Calculated properties

r²SCAN predicts that BrPSe (P21/c, No. 14) has a r2SCAN gap without the coupling of 1.94 eV. r²SCAN predicts that Ca3N2OZn (P4/mmm, No. 123) has a r2SCAN gap without the coupling of 0.84 eV.